DFT results

Sr6IrRhC6P4N2 [Pm, No. 6]; N12; energy of mixing from Sr3IrC3P2N and Sr3RhC3P2N in the Pm structure: -6.910 meV/atom